Calculated properties

According to r2SCAN, the (011̄3) facet of N4 O2 Zr9 in P3̄c1 has a work function of 2.91 eV.
At the r2SCAN+rVV10 level, radium zinc telluride (Ra₃ZnTe₄) in Pnma shows a density of 6.64 g/cm³, an energy above competing phases of 78 meV/atom and a cohesive energy of 3.64 eV/atom.
According to r2SCAN, CsTa26Nb4S4 in Fmmm has an elongation of the equilibrium shape of 1.04, a flatness of the equilibrium shape of 6.76, a share of the equilibrium shape on its main form of face of 79 %, a mean surface energy of the equilibrium shape of 0.62 J/m², a formation energy of a 5 nm particle of -0.075 eV per atom and a sphericity of the equilibrium shape of 0.53.
At the r2SCAN level, intermetallic Zr₂Ni₂Sn in P4/mbm shows a density of 8.14 g/cm³, an energy above competing phases of 46 meV/atom, a cohesive energy of 5.38 eV/atom and a states at Fermi level of 0.46 per eV per atom.
According to r2SCAN, thorium vanadium boride (ThVB₂) in Pnma has a formation energy of -0.40 eV per atom.
According to r2SCAN, technetium copper germanide (TcCu₄₉Ge₆) in Pmm2 has a formation energy of 0.02 eV per atom.
At the r2SCAN+rVV10 level, As4 H2 S5 in P1̄ (no spin) shows a formation energy of -0.15 eV per atom.
According to r2SCAN, Al1 Ca1 La1 O6 Si1 in F4̄3m has a formation energy of -3.37 eV per atom.
According to r2SCAN+rVV10, rubidium magnesium bismuth telluride (RbMg₂BiTe) in Pnma has a volume of 34.8 Å³ per atom.
At the r2SCAN level, the (1 0 0) facet of Co8 Li3 Si8 Ti3 V5 in Pmm2 (no spin) shows a surface energy of 2.61 J/m².
At the r2SCAN level, H6 Rb2 Si1 Zn1 in R3̄m shows an electronic permittivity by r2SCAN of 2.69.
At the r2SCAN level, Na2Ag3MgTe4 in P-3m1 shows a net magnetic moment of 0.00 μB per atom.